Calculated properties

1. Ge, doped with 10^17.9 cm⁻³ Ga, grown at 750 °C: our DFT code (r2SCAN) log₁₀ of the valence-band hole concentration in cm⁻³ 18.27, acceptor ionisation energy 0.00847 eV, dopant chemical potential relative to saturation -1.14 eV
2. 4H polytype of SiC containing 10^17.9 Al dopant atoms/cm³ after growth at 1200 °C in a 10^−1 bar hydrogen ambient with anion share 1: VASP (PBEsol) (remark: hydrogen from H2 or its compound with the anion, whichever gives it the lower chemical potential) log₁₀ of the valence-band hole concentration in cm⁻³ 17.38, dopant chemical potential relative to saturation -0.821 eV
3. As-doped ZnTe (10^19.3 cm⁻³) grown at 1000 °C with an anion share of 0.3: our DFT code (r2SCAN) log₁₀ of the valence-band hole concentration in cm⁻³ 19.30, dopant chemical potential relative to saturation -0.620 eV
4. Zn-doped GaSe (10^18 cm⁻³) grown at 900 °C with an anion share of 0.8: VASP (PBEsol with hybrid band edges) log₁₀ of the valence-band hole concentration in cm⁻³ 15.21, log₁₀(solubility/cm⁻³) 18.41, dopant chemical potential relative to saturation -0.171 eV
5. Nb-doped WS2 (10^20.6 cm⁻³) grown at 1100 °C with an anion share of 1: VASP (PBEsol with hybrid band edges) log₁₀ of the valence-band hole concentration in cm⁻³ 20.60, dopant chemical potential relative to saturation 0.124 eV
6. GaAs grown in a hydrogen ambient (10^−1 bar, 900 °C, anion share 1) with Be at a doping level of 10^20 cm⁻³ and given a post-growth anneal at 400 °C: VASP (PBEsol) log₁₀ of the valence-band hole concentration in cm⁻³ 20.00, acceptor ionisation energy 0.0202 eV, dopant chemical potential relative to saturation -0.385 eV
7. gallium-doped silicon grown at 1200 °C with a dopant concentration of 10^20.1 cm⁻³: our DFT code (r2SCAN) log₁₀ of the valence-band hole concentration in cm⁻³ 20.10, dopant chemical potential relative to saturation -0.228 eV